First-principles data

r2SCAN gives a Ga atom (neighbours O at 1.80, 1.86, 1.86 and 1.98 Å; nearest metal Ga at 2.99 Å; 2.76 Å from the defect) at an O vacancy (charge +2; the missing O was bonded to 2 Ga and 1 Zn; nearest metals Zn at 1.9 Å, Ga at 2.5 Å, Ga at 2.8 Å, Ga at 2.8 Å and Ga at 3.2 Å) in gallium zinc oxide (amorphous, 2 Ga per 1 Zn) (remark: not checked against measurements; a learned potential made the glass; without the cell's charged background, about 0.2 eV higher per unit of positive charge; with the core hole its sign may differ) a ΔE_B(Ga 1s, initial state) with respect to the pristine-film Ga average of 0.38 eV and an initial-state Ga 1s core-level shift (CLS) from the same atom's binding energy in the pristine structure of 0.37 eV.
LAK on r2SCAN geometries predicts that an O atom (bonded to 1 In and 3 Zn at 1.96 to 2.06 Å) in amorphous In-Zn oxide (In:Zn = 1:2) (defect-free, quenched sample 4) (remark: such values missed their lab check; a learned potential made the glass; the sign means little, as η is near 1) has a ¹⁷O C_Q of -2.03 MHz.
r2SCAN+rVV10 gives the reaction SiH4(g) → SiH3* + H* (dissociative adsorption; SiH3 goes to the Sb atom and H to the Al atom) at two bonded surface atoms (bare Al and bare Sb) on clean AlSb (110) (1.61 nm² supercell) (remark: not checked against measurements) an adsorption energy of the reactant before it reacts (negative values mean binding) of -0.39 eV and a reaction energy relative to the separated reactants of -0.60 eV.
transition-state theory with Eckart tunneling on ωB97M-V//ωB97X-D3(BJ) predicts that the gas-phase reaction SiH₂I₂ + PH₃ → PH₂SiH₂I + HI (remark: this method missed its lab check on rates) has a log10 k at 100 °C (high-pressure limit, k in cm³ molecule⁻¹ s⁻¹) of -29.8, a log10 k at 200 °C (high-pressure limit, k in cm³ molecule⁻¹ s⁻¹) of -26.3, a log10 k at 300 °C (high-pressure limit, k in cm³ molecule⁻¹ s⁻¹) of -24.0 and a log10 k at 400 °C (high-pressure limit, k in cm³ molecule⁻¹ s⁻¹) of -22.3.
PBEsol gives the band of the O-H stretch of weakly hydrogen-bonded OH bonded to Si (the lower in wavenumber of 2 such; one mode per cell) at the reacting site after the step Hf-O-H* + AlMe3 → Hf-O-AlMe2* + CH4 (earlier: HfCl4 binds at O-H and loses Cl as HCl, then H2O replaces the grafted group's Cl with OH, releasing HCl (three times)) on low-cristobalite SiO₂(101) (single-silanol coverage: 4.9 nm⁻²) (1.6 nm² surface cell) (remark: not checked against measurements; the product may have lower forms) a per-cell infrared absorption intensity for light polarized normal to the surface of 230 km/mol.
r2SCAN gives Y,Nb-codoped polar orthorhombic HfO₂ (Pca2₁) with 6.25% Y and 6.25% Nb on the cation sites ((001) film, -2% biaxial strain, one Hf₂₈Y₂Nb₂O₆₄ SQS, lowest-barrier unconstrained switching path found, 32 f.u.) (remark: not checked against measurements; the path passes a structure below both polar states) a ferroelectric switching barrier of 31.7 meV per formula unit.
r2SCAN+rVV10 gives a β-Ga₂O₃ film (C2/m phase, (010) orientation, free-standing, 10 cation layers) (orientation given for a 12.2 × 3.0 × 5.8 Å bulk cell, uncapped film at its equilibrium in-plane lattice constants, areas referred to the as-cut film) (remark: not checked against measurements) an average net cation charge from Bader analysis in cation layer 1 from the surface, mean of both surfaces of 1.89 e, an average net cation charge from Bader analysis in cation layer 2 from the surface, mean of both surfaces of 1.92 e, an average net cation charge from Bader analysis in cation layer 3 from the surface, mean of both surfaces of 1.96 e, an average net cation charge from Bader analysis in cation layer 4 from the surface, mean of both surfaces of 1.96 e and an average net cation charge from Bader analysis in cation layer 5 from the surface, mean of both surfaces of 1.96 e.
RPBE ΔSCF on r2SCAN+rVV10 geometries gives a surface Cu atom (bonded to 9 Cu, and to B of the adsorbate; level with the adsorbate-free surface's top heavy atom; one of 2 alike) beside the adsorbed product of the step BCl3 → BCl2* + Cl* on clean Cu(111) surface (adsorbed at a surface density of 1.14 × 10¹⁴ per cm²) (remark: its lab check passed, but had no case like this; the product may have lower forms) a Cu 2p3/2 binding energy (referenced to the Fermi level, calibrated to one measured line) of 932.95 eV and a Cu 2p3/2 chemical shift referenced to the substrate's own Cu 2p3/2 line of 0.14 eV.
r2SCAN predicts that heavily doped InGaZnO₄ (R3m) in which 1.4×10²¹ niobium atoms per cm³ replace 11.1% of the indium atoms (crystal with Ga and Zn in separate layers, periodic array of neutral dopants, at the undoped r2SCAN lattice, lowest competing form, site symmetry m) (remark: not checked against measurements) has an energy relative to the preferred form with site symmetry m of 0.09 eV, a mean nearest-neighbour distance of niobium of 2.168 Å, a min. NN distance of Nb of 2.056 Å, a largest first-shell Nb–neighbor separation of 2.502 Å, a shift of Nb away from its nominal lattice site of 0.28 Å and a mag. moment/dopant of 1.02 μ_B.
r2SCAN+rVV10 gives the etch step (*Ge)2(*GeH)GeBr + HBr(g) → (*Ge)(*GeH)GeBr2 + *GeH (HBr breaking the Ge-Ge back bond) on H-Ge(100) surface (2×1, 1 H on each dimer atom) (cell area 1.28 nm²) a ΔE_ZPE for forming the product from the separated reactants of 0.05 eV.
optB88-vdW//rev-vdW-DF2 predicts that Ti(CH₃)Cl₃* → Ti(CH₃)Cl₂* + Cl* on H-precovered, Al-terminated Al₃Ti(110) (17.1 H/nm²) (supercell area of 1.4 nm²) (remark: the same calculation in rev-vdW-DF2 missed its lab check on clean surfaces' barriers; the search may have missed a lower arrangement of the layer; any barrier to entering the layer is left out) has an apparent activation barrier, referenced to the gas-phase reactant of -1.04 eV.
ωB97M-V/SMD//B3LYP-D4 gives the first intermediate in the aqueous cleavage of the Si-Si bond of SiF3-SiH2OH (a cluster model of silicon) by OH⁻ (3 further explicit waters, etchant at 1 mol/L, associative path; at this point: adduct) a WBI of the Si–Si bond to the leaving group of 0.86, a partial charge on the central Si from IAO population analysis of 1.60 e, an IAO partial charge of the leaving silicon atom of 0.73 e and a Wiberg bond index of the newly formed Si–O bond of 0.68.
rev-vdW-DF2//r2SCAN+rVV10 predicts that the reaction O(surface) + 2 HBr(g) → 2 Br(surface) + H2O(g) on bromine-modified α-Al₂O₃(11̄02) (4.1 O/nm² of the bare surface replaced, each by 2 Br) (1.22 nm² supercell) (remark: not checked against measurements; a rebuilt layer, which a real surface needn't reach) has a mean energy change of the reaction on going from zero to this coverage of -0.91 eV and a mean reaction energy between 1.6 nm⁻² and this coverage of -0.71 eV.
HISS gives an O vacancy holding one H in amorphous In2O3 (in cells of 150 atoms) (Fermi level at the conduction band minimum, against ½O2 and ½H2) (remark: a learned potential made the glass; not checked against measurements) a formation energy spread (1σ) over sites at charge +1 of 0.28 eV.
HSE06 gives a pair made of interstitial Cu and Sc on the Hf site in monoclinic HfO₂ (M_tot = 1 μ_B at q = -1, M_tot = 0 μ_B at q = -2) (remark: one charge is never the lowest (negative U); such values missed their lab check) an energy released on relaxing charge state -1 from the equilibrium geometry of charge state -2 to its own of 0.99 eV, a S_HR in charge state -1, from the geometry of charge state -2 of 27, an effective phonon frequency ħΩ for charge state -1 in the -1/-2 configuration coordinate diagram of 30 meV, an energy released on relaxing charge state -2 from the equilibrium geometry of charge state -1 to its own of 0.93 eV, a S_HR in charge state -2, from the geometry of charge state -1 of 24 and an effective phonon frequency ħΩ for charge state -2 in the -1/-2 configuration coordinate diagram of 31 meV.
HSE06 gives a pair made of substitutional Sn and substitutional Au in Si-I (M_tot = 2 μ_B at q = +1, M_tot = 1 μ_B at q = 0) (remark: the spin is unsure; such barriers missed their lab check, and real ones can be far lower) a Marcus-theory energy barrier to electron capture, initial charge +1 of 0.77 eV and a Marcus barrier for valence-band hole capture by the 0 charge state of 0.05 eV.